Computed values

- SiO2(101) surface (α-cristobalite) bearing 4.9 OH/nm² as single silanols, reaction O-H* + Co(EtCp)2 → O-Co(EtCp)* + EtCpH (first ligand exchange), 1.63 nm² cell: r2SCAN+rVV10 (remark: not checked against measurements) adsorption energy before reaction (negative if bound) -0.91 eV, reaction energy (from the separated reactants to the adsorbed products, before desorption) -0.23 eV